Calculated properties

At the DD-PBE0 on HSE06 geometries level, the Sc–W complex (Sc$_{\mathrm{Hf}}$–W$_{\mathrm{Hf}}$) in monoclinic HfO$_2$ [P2$_1$/c, no. 14] (charge 0, spin 1/2, about C1 symmetry, nucleus: Hf with 7 O at 2.04 to 2.23 Å, 3.42 Å from the atom with the most spin) shows a Voronoi spin population of the atom of 0.005 electrons.
According to r²SCAN+rVV10, originally adsorbate-free amorphous Al$_2$O$_3$ following an uptake of 14.4 HCl per nm² (in-plane supercell area: 1.11 nm2) (remark: a rebuilt layer, which a real surface needn't reach; one patch of a glass that a learned potential made) has a mean net atomic charge (Bader) of added Cl with 1 Al neighbours of -0.80 e and a mean Cl-Al bond distance for added Cl coordinated to 1 Al of 2.148 Å.
At the r²SCAN+rVV10//rev-vdW-DF2 level, the reaction CHCHCCC* → CHCHC* + C2* on Al/Cu-terminated η2-CuAl(001) (axes b < c < a) (remark: not checked against measurements) shows an energy change of the surface reaction, each species adsorbed on its own of 0.87 eV.
At the HSE06 hybrid DFT level, substitutional tin (Sn_Ga) with additional hydrogen near the a-HfO$_2$/a-InGa$_3$Zn$_2$O$_8$ heterointerface (at a depth of 1.2 Å in amorphous InGa$_3$Zn$_2$O$_8$ from interface 1) (remark: one site in one model; this method missed its lab check) shows an isotropic part of the 119Sn hyperfine tensor at the atom with the largest spin, charge state +1 of -14548.3 MHz.
At the PBE0-D3(BJ)/SMD//B3LYP-D4 level, the aqueous cleavage of the Ta-O bond of TaO(OH)2-OTaO(OH)2 (a cluster model of Ta2O5) by OH⁻ (3 further explicit waters, etchant at 1 mol/L, hydrolysis) (remark: this method missed its lab check; the change with temperature is unreliable; the metal has fewer neighbors than in many solids, so may react far more easily than its film; the metal may hold too few waters; ωB97M-V's barriers on metals are below measured ones; forms with a further bridge, which can be much lower, were left out) shows a log10(k$_{Eyring}$/s⁻¹) per bond at 80 °C with 1 mol/L etchant of 5.4.
At the LAK with a full core hole on r²SCAN geometries level, an O atom (of a hydroxyl; neighbours Ga at 1.89 Å (which has 4 O), Zn at 2.10 Å (5 O), Zn at 2.21 Å (4 O); H at 0.977 Å; 0.98 Å from the defect) at interstitial H (charge +1; as a hydroxyl; nearest metals Zn at 2.3 Å, Ga at 2.5 Å, Ga at 2.6 Å, Zn at 2.7 Å and Ga at 3.1 Å) in amorphous In-Ga-Zn-O (In:Ga:Zn = 1:3:6) (spectral broadening 1 eV, measured ZnO peak used as the energy calibration standard) (remark: not checked against measurements; a learned potential made the glass) shows a peak photoabsorption cross section in the single-peaked O K-edge spectrum of 1.60 Mb.
At the HISS level, a Si dangling bond (backed by two C and one N) with added S near the interface of nitrided SiO2 on 4H-SiC(11-20) (0.7 Å into the 4H-SiC from interface 2) (remark: one site in one model; the site was built around H, so may be tight; a lower structure may be missing; not checked against measurements) shows a passivation reaction energy (negative if exothermic) exchanging atoms with orthorhombic S8 (Fermi level at mid-gap of 4H-SiC) of -0.19 eV and a passivation reaction energy (negative if exothermic) from H2S, releasing H2 (Fermi level at mid-gap of 4H-SiC) of 0.31 eV.
According to RPBE ΔSCF on r²SCAN+rVV10 geometries, a C atom (in C2H5N; bonded to 3 H and N) of the adsorbed product of the step NMe2* → MeN=CH2* + H* (earlier: NMe2 is adsorbed alone) on bare Cu(111) (coverage 1.14 per nm²) (remark: not checked against measurements; the product may have lower forms) has a core-level C 1s binding-energy shift (relative to C bonded to 3 H and N in gaseous HNMe2, after adding the adsorbate-free surface's work function) of -0.79 eV.
According to r²SCAN+rVV10, the reaction Zr-O + NH3 → Zr-NH2 + H-O of one molecule with one Zr-O bond in amorphous ZrSiO$_4$ network (local geometry of one site selected for a low transition state: Zr–O 1.98 Å, Zr–O–Zr 103°, 6 O nearest neighbours at the attacked Zr, 2 Zr at the leaving O) (remark: this method missed its lab check on reaction energies; a learned potential made the glass; other bonds change too; the search is unsure in glasses with a metal; the attacked bond doesn't fully break) has a reaction energy ΔE referenced to the isolated molecule and the bare glass, negative if favorable of -0.43 eV.
According to r²SCAN ΔSCF on r²SCAN+rVV10 geometries, an F atom (bonded to W; one of 6 alike) of intact adsorbed WF6 on AlN(10-10) with coadsorbed NH$_2$ and H, one on each first-layer Al and N atom, respectively (coverage 1.08 × 10¹⁴ cm⁻²) (remark: not checked against measurements; at best metastable, as a reacted form is lower; a bond of the surface opens) has a F 1s binding energy shift relative to F bonded to W in gas-phase WF$_6$ of -5.00 eV, an initial-state term of ΔE$_B$(F 1s) relative to F attached to W in WF$_6$ gas of -3.75 eV and a screening contribution to the F 1s binding energy shift with respect to F bound to W in gaseous WF$_6$ of -1.25 eV.
According to r2SCAN meta-GGA, O_i close to the Si(001)–HfO$_2$ boundary (7.8 Å into the Si from interface 2, the lower (001) face of Si against HfO2, bonded to 2 Si at charge 0, Fermi level at the VBM of Si, against O2 molecules) (remark: one site in one model; not converged with the cell's size; not checked against measurements) has a defect formation energy in charge state 0 of -2.94 eV.
At the r²SCAN on HSE06 geometries level, the Al–Y complex (Al$_{\mathrm{Ge}}$–Y$_{\mathrm{Ge}}$) in α-quartz GeO$_2$ (charge -1, spin 1/2, about C1 symmetry, nucleus: O with 1 Ge at 1.71 Å and 1 Al at 1.72 Å, 2.62 Å from the atom with the most spin) (remark: in a test radical the isotropic part was over 25% off the all-electron value) shows a Fermi contact hyperfine coupling a$_{iso}$ of ¹⁷O of -13.3 MHz and a ¹⁷O anisotropic hfi parameter (A∥ − a)/2 of -15.2 MHz.
At the DD-r²SCAN level, the vacancy–F complex (V$_{\mathrm{Ga}}$–F$_{\mathrm{i}}$) in GaN (net magnetization 2 μB (q = 0), 1 μB (q = -1)) (remark: the same atoms are lower as another defect; the spin is unsure; such values missed their lab check) shows a relaxation energy in charge state 0, from the equilibrium geometry of charge state -1 of 0.60 eV, a dimensionless Huang–Rhys coupling constant S for the defect relaxing in charge state 0 from its charge -1 geometry of 15, an effective phonon frequency ħΩ for charge state 0 in the 0/-1 configuration coordinate diagram of 33 meV, a relaxation energy in charge state -1, from the equilibrium geometry of charge state 0 of 0.66 eV, a dimensionless Huang–Rhys coupling constant S for the defect relaxing in charge state -1 from its charge 0 geometry of 16 and an effective phonon frequency ħΩ for charge state -1 in the 0/-1 configuration coordinate diagram of 35 meV.
According to optB86b-vdW on r²SCAN geometries, K diffusing by the vacancy mechanism in cubic AlNi [Pm-3m, no. 221] (substitutional on the Al site, paired with an Al vacancy, chemical potentials limited by the elemental phases or spontaneous vacancy formation, competing compounds neglected) (remark: the same calculation in r2SCAN missed its lab check; diffusion in real samples may be far faster) has an activation energy of diffusion with equilibrium vacancies, Ni-rich of 2.20 eV and an activation energy of diffusion with equilibrium vacancies, Al-rich of 3.27 eV.
According to optB88-vdW//rev-vdW-DF2, HCO* → CO* + H* on Rh(100) (remark: not checked against measurements) has an energy change of the surface reaction, each species adsorbed on its own of -0.65 eV.
According to DD-r²SCAN, a P-on-O substitution in monoclinic Ga$_2$O$_3$ (on O bonded to 3 Ga at 1.91 Å on average, magnetization 0 μB per cell at charge +1 and 1 μB per cell at charge 0, not the lowest-energy form at charge +1) (remark: a lower electronic state was found; one charge is never the lowest (negative U); the host also self-traps holes; such values missed their lab check) has an E$_{em}$ for hole capture at q = 0 (vertical, if radiative) of 1.28 eV.